First-principles data

DFT (r2SCAN) gives Rh$_4$PtZn$_2$Ga (P4/mmm, No. 123) a mean Rh Bader volume of 15.5 Å³, a mean Pt Bader volume of 17.0 Å³, a mean Zn Bader volume of 10.4 Å³ and a mean Ga Bader volume of 10.6 Å³.
DFT (r2SCAN) predicts that Pd$_{12}$Cu$_6$Sn (R$\bar{3}$, No. 148) has a mean Pd Bader volume of 15.5 Å³, a mean Cu Bader volume of 11.5 Å³ and a mean Sn Bader volume of 14.5 Å³.
r2SCAN+rVV10 predicts that C$_{22}$H$_{32}$NiO$_4$P$_2$S$_4$ (P$\bar{1}$, No. 2) has a mean Ni Bader volume of 13.1 Å³, a mean H Bader volume of 6.7 Å³, a mean C Bader volume of 10.0 Å³, a mean P Bader volume of 6.7 Å³, a mean O Bader volume of 13.9 Å³ and a mean S Bader volume of 30.4 Å³.
DFT (r2SCAN) predicts that EuReN$_3$ (C2/c, No. 15) has a mean Eu Bader volume of 17.5 Å³, a mean Re Bader volume of 13.3 Å³ and a mean N Bader volume of 16.1 Å³.
DFT (r2SCAN) predicts that ZrRh2Au (P4/mmm) has a mean Zr Bader volume of 12.1 Å³, a mean Rh Bader volume of 16.7 Å³ and a mean Au Bader volume of 18.5 Å³.
r2SCAN+rVV10 gives Mn(SeO$_4$)$_2$ (C2/m, No. 12) a mean Mn Bader volume of 7.0 Å³, a mean Se Bader volume of 8.7 Å³ and a mean O Bader volume of 15.3 Å³.
r2SCAN+U+rVV10 predicts that Rb$_2$CrBr$_2$Cl$_2$ (Cmce, No. 64) has a mean Rb Bader volume of 28.0 Å³, a mean Cr Bader volume of 11.6 Å³, a mean Br Bader volume of 43.0 Å³ and a mean Cl Bader volume of 27.7 Å³.
DFT (r2SCAN) predicts that Ca$_5$Cu$_3$ (I4/mcm, No. 140) has a mean Ca Bader volume of 17.9 Å³ and a mean Cu Bader volume of 41.8 Å³.
DFT (r2SCAN) gives ScTa$_2$Mn$_9$ (R$\bar{3}$m, No. 166) a mean Sc Bader volume of 11.6 Å³, a mean Ta Bader volume of 17.4 Å³ and a mean Mn Bader volume of 14.5 Å³.
DFT (r2SCAN) gives Pd2AgSb2 (C2/m) a mean Pd Bader volume of 18.7 Å³, a mean Ag Bader volume of 18.4 Å³ and a mean Sb Bader volume of 23.1 Å³.
DFT (r2SCAN) gives Ba$_3$AgBi$_2$O$_9$ (P$\bar{3}$m1, No. 164) a mean Ag Bader volume of 12.5 Å³, a mean Ba Bader volume of 23.4 Å³, a mean Bi Bader volume of 12.8 Å³ and a mean O Bader volume of 13.8 Å³.
DFT (r2SCAN) gives Ti4Nb2In3C3 (C2/c) a mean Ti Bader volume of 10.2 Å³, a mean Nb Bader volume of 14.6 Å³, a mean In Bader volume of 24.9 Å³ and a mean C Bader volume of 12.9 Å³.
r2SCAN+rVV10 predicts that C22H20N4O6 (P-1) has a mean C Bader volume of 9.3 Å³, a mean H Bader volume of 5.1 Å³, a mean O Bader volume of 17.7 Å³ and a mean N Bader volume of 14.4 Å³.
DFT (r2SCAN) gives tetragonal Co9 Si4 Sm1 (I4/mcm, no. 140) a mean Sm Bader volume of 16.7 Å³, a mean Co Bader volume of 11.6 Å³ and a mean Si Bader volume of 12.2 Å³.
DFT (r2SCAN) gives Ca$_4$PdCu (C2/c, No. 15) a mean Ca Bader volume of 19.7 Å³, a mean Pd Bader volume of 42.9 Å³ and a mean Cu Bader volume of 53.0 Å³.
DFT (r2SCAN) gives Sc$_6$Ni$_2$Cu (Immm, No. 71) a mean Sc Bader volume of 15.1 Å³, a mean Ni Bader volume of 24.7 Å³ and a mean Cu Bader volume of 32.1 Å³.
DFT (r2SCAN) gives MnNi$_{12}$Cu$_3$ (P4/mmm, No. 123) a mean Mn Bader volume of 9.9 Å³, a mean Ni Bader volume of 11.0 Å³ and a mean Cu Bader volume of 10.5 Å³.
DFT (r2SCAN) predicts that BaPt$_4$Al$_6$ (P$\bar{6}$m2, No. 187) has a mean Ba Bader volume of 22.9 Å³, a mean Pt Bader volume of 31.5 Å³ and a mean Al Bader volume of 7.4 Å³.
r2SCAN+U gives Zn$_3$V$_4$(PO$_4$)$_6$ (P$\bar{1}$, No. 2) a mean Zn Bader volume of 9.8 Å³, a mean V Bader volume of 8.1 Å³, a mean P Bader volume of 2.7 Å³ and a mean O Bader volume of 13.6 Å³.
DFT (r2SCAN) gives LaCuZn (Pnma, No. 62) a mean La Bader volume of 23.3 Å³, a mean Cu Bader volume of 19.7 Å³ and a mean Zn Bader volume of 19.5 Å³.
DFT (r2SCAN) predicts that Sr$_2$MgPt$_4$Sn$_3$ (P$\bar{4}$m2, No. 115) has a mean Sr Bader volume of 19.2 Å³, a mean Mg Bader volume of 6.8 Å³, a mean Pt Bader volume of 29.6 Å³ and a mean Sn Bader volume of 21.6 Å³.
DFT (r2SCAN) predicts that Ag$_3$InGa$_2$ (Pmmn, No. 59) has a mean Ag Bader volume of 18.7 Å³, a mean In Bader volume of 19.2 Å³ and a mean Ga Bader volume of 17.1 Å³.
r2SCAN+rVV10 gives BaInSb (Pnma) a mean Ba Bader volume of 30.0 Å³, a mean In Bader volume of 31.1 Å³ and a mean Sb Bader volume of 47.3 Å³.
DFT (r2SCAN) predicts that Ca$_2$In$_7$Sn$_2$ (C2/m, No. 12) has a mean Ca Bader volume of 15.6 Å³, a mean In Bader volume of 28.3 Å³ and a mean Sn Bader volume of 36.3 Å³.